Simulation summary

Si(100)-(2×1), with one Br on each dimer atom, etch step (*Si)2(*SiBr)SiBr + Br2(g) → (*Si)2SiBr2 + *SiBr2 (Br2 breaking the Si-Si dimer bond), 1.18 nm² cell
functional: r²SCAN+rVV10
ΔE_ZPE for the barrier measured from the adsorbed state: -0.01 eV
ZPE correction to the transition-state energy (vs. separated reactants): 0.00 eV
ZPVE correction to the adsorption energy before reaction: 0.01 eV

monoclinic HfO2 (P21/c), As on O's site, charge +2, spin 1/2, on the O site with 3 Hf at a mean 2.08 Å, about C1 symmetry
functional: hybrid DFT (HSE06)
remark: this charge is never the stable one
spin population summed over all As atoms: 0.52 electrons
spin population summed over all Hf atoms: 0.15 electrons
spin population summed over all O atoms: 0.33 electrons

interstitial H in amorphous In-Ga-Zn oxide (In:Ga:Zn = 1:2:1), Fermi level at the conduction band minimum, against ½H2
functional: DFT (r2SCAN)
remark: a learned potential made the glass; not checked against measurements
spread (σ) between samples of the formation energy at the lowest-energy site, charge state +1: 0.19 eV
sample-to-sample standard deviation of the defect formation energy at the lowest-energy site (q = -1, only hydride configurations counted at q = -1): 0.32 eV

In-Ga-Zn oxide (amorphous, 1:1:2 metal atomic ratio), Zn atom (bonded to 4 O at 1.90 to 2.04 Å), defect-free, quenched sample 2
functional: HSE06 on r²SCAN geometries
remark: such values missed their lab check; a learned potential made the glass; the sign means little, as η is near 1
nuclear quadrupole coupling constant C_Q of ⁶⁷Zn: -18.2 MHz

pristine CuO(111) surface, top Cu atom (originally bonded to 3 O) carrying 1 hfac (the surface has 1 H on its O atoms), 1.39 nm² cell
functional: r²SCAN+rVV10
remark: r2SCAN+rVV10 distorts this crystal's cell
atomic charge of Cu from Bader analysis: 1.14 e
combined Bader charge of the ligands: -0.79 e
outward relaxation of the Cu atom: 0.12 Å
shortest bond length between the Cu atom and the surface: 1.91 Å
Nb(Cu–surface), remaining: 3

amorphous hydrogenated silicon carbonitride (a-SiCN:H) containing 39 at.% hydrogen (Si36N22C28H54 model), reaction Si-H + H2 → Si-H + H2 of one molecule with one Si-H bond, at one 1.48 Å bond picked for a low transition state, with the attacked Si bonded to 1 H and 3 C, and the leaving H to 1 Si
functional: rev-vdW-DF2 on r²SCAN+rVV10 geometries
remark: not checked against measurements; the glass is a bond-switching model
initial-state energy (molecule next to the bond) referenced to the free gas and the bare glass: 0.23 eV

zinc blende Ge0.5Si0.5, Zr substitutional on Ge, ordered model, neutral, Zr relaxed off the site, 1e20 defects/cm³
functional: PBEsol (partly with r²SCAN force constants) + T-matrix and Boltzmann transport
remark: the same calculation in r2SCAN missed its lab check; from a small supercell, whose images affect the defect strongly; the real, disordered material conducts heat much less well
mean phonon relaxation rate due to defect scattering at 0.5 THz: 0.057 ns⁻¹
mean phonon relaxation rate due to defect scattering at 1 THz: 1.0 ns⁻¹
mean phonon relaxation rate due to defect scattering at 1.5 THz: 7.5 ns⁻¹
mean phonon relaxation rate due to defect scattering at 2 THz: 90 ns⁻¹
mean phonon relaxation rate due to defect scattering at 3 THz: 92 ns⁻¹
mean phonon relaxation rate due to defect scattering at 4 THz: 76 ns⁻¹

gas-phase reaction HfCl3Br → HfCl3 + Br
functional: PBE0-D3(BJ)
d(Hf-Br) to the leaving ligand in the reactant: 2.453 Å
total Mayer-Wiberg bond order to the leaving ligand: 1.11
relaxed force constant of the dissociating bond: 222 N/m
Bader fragment charge of the leaving ligand before dissociation: -0.57 e
electronic dissociation energy with fragments kept at their geometries in the reactant: 475 kJ mol⁻¹

TiSi2 (Fddd), Sb on Si's site, with a the shortest axis and c the longest
functional: RPBE + defect scattering theory
remark: not checked against measurements
average residual resistivity per at.% over crystal directions, dilute limit: 1.38 μΩ cm per at.%

Zn(C2H5)2 + AlH3 → ZnH(C2H5) + AlH2(C2H5) (gas-phase ligand exchange)
functional: PBE0-D3(BJ)//ωB97X-D3(BJ)
remark: not checked against measurements
enthalpy change from reactants to products at 298 K: -19.9 kJ mol⁻¹

3C-SiC, Ag interstitial defect
functional: DFT (r2SCAN)
remark: this charge state isn't settled
nearest-neighbour distance dNN of Ag (neighbour: C), charge +2: 1.99 Å

a-Al2O3 with OH coverage of 7.2 nm⁻², F atom (in F5Mo; bonded to Mo; accepting 2 H bonds from O) of reacted MoF6 (split into F5MoO (with O from the slab, with no bond to the surface) and F (on Al)), coverage 0.90 per nm²
functional: r²SCAN on r²SCAN+rVV10 geometries
remark: one small patch, and a learned potential made the glass; the surface is metastable, as it has a lower form; includes a rearrangement of the slab; other products may be lower
net Bader charge of the fluorine atom in the ground state: -0.77 e
Bader charge of F with the core hole (hole charge included): -0.02 e
increase in the adsorbate's Bader electron population with the core hole (an overestimate of the charge transfer): 0.25